DFT results

formula & space group & system & theory & remark & result & expt. \\
\hline
SiGe & No. 156 & - & PBE & - & unit-cell edge length a 3.968 Å; unit-cell parameter c 9.720 Å; calculated density 3.786 g/cm3; mean nearest-neighbor separation 2.420 Å; closest contact distance among atoms other than hydrogen 2.409 Å & - \\
columbium carbide (NbC) & No. 216 & (110) slab, film thickness 6.8 Å & rev-vdW-DF2 & - & vacuum work function 4.25 eV & NbC (Fm-3m): work function = 4.02 eV (298 K) \\
lithium bismuthate (LiBiO3) & No. 167 & (11-20) slab, film thickness 8.2 Å & PBE & - & CBM depth below vacuum 7.03 eV & - \\
GeIn2Te4 & - & substitutional I on the Te site (3-fold site) in a sheet, on 1 of 16 sublattice sites & PET-OMAD-S (machine-learned potential) & - & energy of substitution -0.80 eV & - \\
YSc2Al3N6 & P2/m & - & PBE & - & direction-averaged hole mass m_h (harmonic mean) 0.309 m0 & - \\
disilicon dinitride oxide (Si2N2O) & No. 36 & (010) slab, film thickness 8.3 Å & PBE & - & mean nearest-neighbor separation 1.663 Å; z_max − z_min of the slab's atomic positions 7.018 Å; closest atom–atom distance 1.619 Å & - \\
CoFe (100) & No. 65 & film thickness 7.0 Å & r2SCAN & - & near-Fermi-level density of states (DOS, window half-width ≈ 0.2 eV) 0.582 states/eV per atom; spin polarization around the Fermi energy -50.67 %; highest spin moment of any atom 3.134 μB & - \\
GeSi2N4 & No. 11 & - & PBE & doubtful: it includes the strain energy of another functional's geometry & ΔH_f -0.70 eV atom⁻¹ & - \\
LiGaSSe & Pmn21 & (100) surface, 7.8 Å film & HSE06@PBE & - & ionization potential 6.60 eV & - \\
TaNbAl6 & No. 12 & substitutional Ge on the Al site (next to 8 Al, 1 Nb and 3 Ta), on 1 of 18 sublattice sites & MACE-MPA-0 (machine-learned potential) & - & energy of substitution 0.50 eV & - \\
Ba2ZrPbO6 & No. 225 & neutral Pb-on-Ba antisite defect, 40-atom host supercell, chemical potentials taken from the elemental phases & rev-vdW-DF2 & doubtful: it includes the strain energy of another functional's geometry & ΔE_f 4.40 eV & - \\
L12-ordered NiPt3 & - & - & PBEsol & - & calculated density 19.14 g/cm3; mean nearest-neighbor separation 2.703 Å; unit-cell edge length a 3.823 Å; mean separation ⟨d⟩ between nickel and its 12 closest neighbors 2.703 Å; mean separation ⟨d⟩ between platinum and its 12 closest neighbors 2.703 Å & - \\